First-principles data

LAK on r²SCAN geometries gives heavily germanium-doped BAs (F-43m, 2.3×10²¹ dopant atoms/cm³ on 6.25% of the boron sites) (periodic neutral impurities, r2SCAN lattice of the undoped host, spin-orbit coupling neglected) (remark: the same calculation in HSE06 missed its lab check) a calculated host band gap change from the same number of free electrons alone (jellium countercharge, no dopant atoms) of -0.019 eV, an electron optical mass in the jellium-doped pure host at equal carrier density of 0.419 m_e and an intraband plasma frequency of the pure host at equal electron doping with a homogeneous neutralizing background of 2.74 eV.